ZnTe (space group F-43m) doped with 5.6×10²⁰ cm⁻³ Li occupying 3.12% of the Zn sublattice, ordered array of neutral impurities with -43m local symmetry, at the pure host's r2SCAN+rVV10 lattice parameters
functional: r2SCAN meta-GGA
remark: not checked against measurements
mean NN distance dNN of Li: 2.651 Å
distance of Li from the ideal lattice position: 0.00 Å
average nearest-neighbor distance of the replaced atom in the undoped crystal: 2.633 Å

LaCl3(10-10) facet, reaction La(OH)3* → La vacancy + La(OH)3(g) at a top La atom (originally bonded to 8 Cl), 1.96 nm² surface cell
functional: ωB97M-V//r2SCAN+rVV10
remark: not checked against measurements
desorption energy of the volatile etch product: 6.10 eV

BaF2(111), reaction Ba* + F* + H(Me2amd)(g) → Ba(Me2amd)* + HF(g) (Me2amd = N,N'-dimethylacetamidinate) at a top Ba atom (originally bonded to 7 F), 1.48 nm² cell
functional: ωB97M-V//r2SCAN+rVV10
remark: not checked against measurements
reaction energy of ligand uptake: 1.30 eV

thermal ALD of CoSi on Co/Si-terminated CoSi(100) from CoCp(CO)2, then Si3H8, doses: 10 Pa for 2 s then 100 Pa for 10 s, with 5 s purges
functional: a mean-field microkinetic model on optB88-vdW//rev-vdW-DF2 (worse than guessing on published processes)
remark: this model missed its lab check; growth from the precursor alone may be false; the model has no sink for the precursor's carbon, so any that stays limits growth; no growth of CoSi, with solid SiC favoured; that may be false, as this functional puts deposition too far uphill
net Co gain per ALD cycle at a substrate temperature of 100 °C: 0.00 atoms/nm²
net Si gain per ALD cycle at a substrate temperature of 100 °C: 0.00 atoms/nm²

AlRh in #221, K impurity, rich limits from the elemental reference phases or the onset of spontaneous vacancy formation, neglecting secondary compound phases
functional: RPBE on r2SCAN geometries
remark: the same calculation in r2SCAN missed its lab check; may not be converged with the cell's size; this route is in doubt
equilibrium Ea for Rh-vacancy-assisted diffusion from the ground-state site, Rh-rich: 7.41 eV
activation energy for Rh-vacancy-mediated diffusion at equilibrium under Al-rich conditions, referenced to the most stable site: 2.72 eV

AlN, substitutional Hf on the Al site paired with an Al vacancy defect, charge +1, spin 3/2, about Cs symmetry, nucleus: N with 3 Al at 1.89 to 1.94 Å, 3.54 Å from the atom with the most spin
functional: PBEsol on HSE06 geometries
remark: the ground state is unsure
isotropic ¹⁴N hfcc: 6.87 MHz
dipolar hyperfine coupling T of ¹⁴N (A∥ = A_iso + 2T): 9.89 MHz
¹⁴N nuclear quadrupole coupling constant: 4.08 MHz
site spin magnetisation (Voronoi-cell integration): 0.670 electrons

interstitial Si near the interface of SiO2 on Si3N4, 2.4 Å into the amorphous Si3N4 from interface 1, bonded to 2 N + 1 O + 1 Si at charge +2, bonded to 2 N + 1 Si at charge -2
functional: HSE06 hybrid DFT
remark: one site in one model; the glass itself may hold the carrier; includes a wider rearrangement of the stack; this method missed its lab check
(+2/+1) charge transition level above the VBM of amorphous Si3N4: 0.83 eV
depth of the (+2/+1) defect level below the conduction band edge of amorphous Si3N4: 3.62 eV
(+2/+1) charge transition level above the VBM of amorphous SiO2: 3.24 eV
depth of the (+2/+1) defect level below the conduction band edge of amorphous SiO2: 4.23 eV

ferroelectric LiNbO3 in R3c, Ir on Li's site
functional: HSE06 hybrid DFT
luminescence band width at 300 K for capture of an electron by the defect with charge +3: 0.65 eV

bare Ru(0001), band of the symmetric N-C stretch of CH3 bonded to N (one mode per cell) at the reacting site after the step SiMe3* → SiMe2* + Me* (earlier: SiMe3(NMe2) dissociates at its bond to NMe2), 1.0 nm² cell
functional: rev-vdW-DF2
remark: not checked against measurements; the product may have lower forms
absolute IR intensity A per cell (E-field perpendicular to the surface): 4.4 km/mol

wurtzite BeO, substitutional B on the Be site, total magnetic moment 0 μB for q = -3 and 1 μB for q = -4, metastable configuration at q = -4
functional: HISS
remark: the same atoms are lower as another defect; an unsure charge correction; such values missed their lab check
E_abs for electron photoemission to the conduction band from q = -4 (vertical): 3.22 eV
vertical optical emission energy, defect to valence band, charge -4 before capture: 7.62 eV

single NO molecule on suspended graphene with a one-ring hexavacancy whose 6 edge carbons are substituted by oxygen
functional: HSE06-D3(BJ) on r2SCAN+rVV10 geometries
remark: r2SCAN+rVV10 missed its lab check on the few such cases measured; partly strain, at r2SCAN+rVV10's lattice constant
saddle-point energy for passage through the sheet, referenced to the gas phase: 0.040 eV
barrier to pass through the sheet from its deepest physisorption well: 0.128 eV

polar orthorhombic (Pca21) HfO2 with Mg on 6.25% of the cation sites and W on 6.25% of the cation sites, stress-free, one quasi-random Hf28Mg2W2O64 cell, uniform polarization reversal through the tetragonal structure
functional: DFT-LDA
remark: not checked against measurements; the tetragonal structure is distorted
ΔEsw (switching barrier): 63.2 meV per formula unit
energy of the polarization-reversed state with respect to the starting state, for a fixed dopant arrangement: -3.5 meV per formula unit
Ps along c (ΔP/2): 56.6 μC cm⁻²